When the reaction Co(CO)₃(NO)* → Co(CO)₂(NO)* + CO* on Al/Co-terminated CoAl(110) precovered with 4.4 CH₃ per nm² (A = 0.91 nm²) is calculated with optB88-vdW//rev-vdW-DF2 (remark: the same calculation in rev-vdW-DF2 missed its lab check on clean surfaces' barriers; the saddle has no imaginary mode on a rigid slab; the layer rearranges into a higher form than its reference, and a lower one may exist; further bonds break past the saddle), the TS energy vs. gas-phase reactant is -2.64 eV and the TS energy shift, covered minus clean surface, gas-referenced is 0.02 eV.
We ran DFT (PBEsol) on (Zn, Nb) co-doped CaTiO₃ perovskite (1 Zn and 2 Nb on Ti sites per 8 f.u.) (stress-free P1 cell, most stable ordering found, pseudocubic frame with a ≤ b ≤ c) (remark: not checked against measurements) and found that its lattice parameter a is 3.826 Å, its unit-cell dimension b is 3.842 Å, its lattice constant c is 3.857 Å, its formula unit volume V_fu is 56.68 Å3, its average M–X–M angle between connected octahedra is 151.6 ° and its largest departure of a unit-cell angle from 90° is 1.5 °.
We ran DD-r2SCAN on Y on Hf's site next to a vacancy of O in monoclinic HfO2 [P21/c] (in its lowest form at each charge) (remark: not checked against measurements) and found that its relaxation volume (charge state +1, electron reservoir at the VBM) is 4.9 Å3, its defect relaxation volume in charge state +1 at E_F = E_CBM is 6.1 Å3, its ∂E^f/∂ε_biax, (001) plane, tensile ε > 0, q = +1, E_F = VBM is -65 meV/% and its first derivative of the defect formation energy with respect to tensile strain, [100] uniaxial stress, q = +1, Fermi level pinned at the top of the valence band is -5 meV/%.
We ran collision-limit rate theory on r2SCAN-D4//ωB97X-D3(BJ) on the protonolysis reaction RhCl₂I(g) + HI(g) → RhClI₂(g) + HCl(g) (remark: the same calculation in ωB97M-V missed its lab check on rates; no saddle was found, and the real rate may be far lower; a ground state's spin is unsure; needs a change of spin, so may be far slower) and found that its log10 of the upper-bound rate coefficient in cm³/(molecule·s) at the high-pressure limit (HPL) for the singlet route at 100 °C is -9.6, its log10 of the upper-bound rate coefficient in cm³/(molecule·s) at the high-pressure limit (HPL) for the singlet route at 200 °C is -9.6, its log10 of the upper-bound rate coefficient in cm³/(molecule·s) at the high-pressure limit (HPL) for the singlet route at 300 °C is -9.6 and its log10 of the upper-bound rate coefficient in cm³/(molecule·s) at the high-pressure limit (HPL) for the singlet route at 400 °C is -9.5.
We ran r2SCAN on HSE06 geometries on La_Zr in zirconium silicate [I4₁/amd] (charge 0, spin 1/2, about C1 symmetry, nucleus: O with 1 Si at 1.66 Å and 2 Zr at 2.21 to 2.30 Å, 2.27 Å from the atom with the most spin) (remark: the defect's images may have set the spin's place; in a test radical the isotropic part was over 25% off the all-electron value) and found that its isotropic ¹⁷O hyperfine constant A_iso is -62.8 MHz and its anisotropic part b of the ¹⁷O hyperfine interaction (A∥ = a_iso + 2b) is -53.8 MHz.
We ran PBE0-D3(BJ)//ωB97X-D3(BJ) on the vapor-phase conversion of Pt(CH₃)₂(CO)₂ into Pt(CH₃)₂(NH₂)₂(CO)₂ via N₂H₄ oxidative addition (remark: the same calculation in ωB97M-V missed its lab check on transition metals' reaction enthalpies) and found that its Δ_rH(298 K) is 61.3 kJ/mol.
When beryllium interstitial in amorphous Ta₇₅Si₂₅ (inserted into the largest voids, then relaxed, average over sites) is calculated with r2SCAN meta-GGA (remark: a learned potential made the glass), the magnetic moment of Be at the easiest hop's saddle is 0 Bohr magnetons and the Be nearest-neighbor distance in the transition state of the easiest hop is 2.23 Å.
When the reaction AlBr* + 2 F* → Al vacancy + AlF2Br(g) at a top Al atom (originally bonded to 5 F) on α-AlF3(11-20) (1.39 nm² cell) is calculated with rev-vdW-DF2//r2SCAN+rVV10 (remark: not checked against measurements), the energy cost of releasing the etch product from the surface into the gas phase is 3.48 eV.
When the gas-phase protolysis MnCp2 + HBr → MnCpBr + CpH is calculated with transition-state theory with Eckart tunneling on ωB97M-V//ωB97X-D3(BJ) (remark: this method missed its lab check on rates; a ground state's spin is unsure), the log10(k_∞/k_coll) at 100 °C is -5.8, the log10(k_∞/k_coll) at 200 °C is -5.3, the log10(k_∞/k_coll) at 300 °C is -5.0 and the log10(k_∞/k_coll) at 400 °C is -4.8.
We ran PBEsol on r2SCAN geometries on Sb interstitial migration in tantalum nitride [P6̄m2] (remark: not checked against measurements) and found that its E_m in the (001) plane is 4.68 eV, its upper bound on the barrier to 3D long-range migration, E_m is 6.11 eV, its solution energy at the highest saddle point, relative to bulk Sb is 19.05 eV, its energy of the true interstitial relative to the lowest-energy configuration, in which it occupies a host site is 2.87 eV and its migration barrier for purely interstitial diffusion, without occupying a host lattice site is 2.39 eV.
We ran r2SCAN+rVV10 on a gain peak (mostly the antisymmetric stretch of H bonded to B and Ge) in the infrared difference spectrum (after less before, reacting groups only, field normal to the surface, 20 cm-1 line width) of the step B2H6(g) → BH3* + BH3(g) (at two bonded surface atoms (bare Ge and bare Ge)) on otherwise hydrogen-terminated Si(110) surface (simulation cell of 1.3 nm²) (remark: the product may have lower forms) and found that its harm. freq. is 1389 cm⁻¹.
When F at the (213̄1) twin boundary in hcp Ru (Γ = 1/0.93 atoms/nm²) is calculated with r2SCAN meta-GGA (remark: only its sign was checked against measurements; the host has moments that may be an artifact), the free-surface minus interface segregation energy per solute atom (Rice-Wang, negative = embrittling), with the most stable site on either fracture surface is -3.45 eV and the segregation-induced change in ideal work of fracture per unit area, solute at its most stable site on either fracture surface is -0.59 J m-2.